First-principles data

crystal & space group & system & observed & theory & formation energy per atom [eV per atom] \\
\hline
CsY$_3$Hf$_2$O$_9$ & R$\bar{3}$m & - & - & r²SCAN+rVV10 & -3.63 \\
K4Mg3BeTe4Cl4 & P1 & - & - & r2SCAN & -1.53 \\
Sb8Te & C2/m & - & - & r²SCAN+rVV10 & 0.00 \\
Cu$_3$Mn$_2$Ta$_2$O$_{12}$ & Pn$\bar{3}$ & - & - & r²SCAN+U & -2.00 \\
AgIn$_7$V$_7$O$_{28}$(ClO$_4$) & P1 & - & - & r²SCANh & -1.97 \\
SrNbO$_3$ & Cmcm & - & - & r2SCAN & -3.05 \\
Y$_3$Si$_2$N & P4/mbm & - & - & r2SCAN & -1.10 \\
ZnIn$_5$Al$_3$SnN$_{10}$ & P1 & - & - & r2SCAN & -0.53 \\
Sc$_5$Ti$_3$N$_8$ & R$\bar{3}$m & - & - & r2SCAN & -2.09 \\
La$_{18}$OTe$_{35}$ & Pm & - & - & r2SCAN & -1.64 \\
LiAgSiS$_3$ & P2$_1$ & ISPIN = 1 & - & r²SCAN+rVV10 & -0.80 \\
TaNb$_5$HgBi & Cmcm & - & - & r2SCAN & 0.03 \\
Cu2MgGeO4 & C2/m & - & - & r2SCAN & -1.64 \\
BaPd & Cmcm & - & - & r2SCAN & -0.58 \\
CsSc$_3$Ir$_2$Sn & I4/mmm & - & - & r2SCAN & -0.76 \\
KSr2Mg2O2F5 & I4/mmm & - & - & r²SCAN+rVV10 & -3.53 \\
RbNiVO$_4$ & R$\bar{3}$ & - & - & r²SCAN+U & -2.10 \\
Ta$_2$ReC$_2$ & I4/mmm & - & - & PBEsol & -0.46 \\
NaMoN$_2$ & P6$_3$/mmc & - & - & r2SCAN & -0.48 \\
K$_5$As$_4$ & P1 & - & K5As4 (C2/m): formation enthalpy -452.7 kJ/mol (298 K) & r²SCAN+rVV10 & -0.50 \\
SrCa(CO$_3$)$_2$ & R$\bar{3}$ & - & - & r2SCAN & -2.43 \\
Hf₄AlBi₂N₂ & P6₃/mmc & - & - & r²SCAN+rVV10 & -1.01 \\
PtZn$_2$Al$_4$ & Cmcm & - & - & r2SCAN & -0.34 \\
Sc$_7$W$_9$C$_{16}$ & R$\bar{3}$m & - & - & r2SCAN & -0.40 \\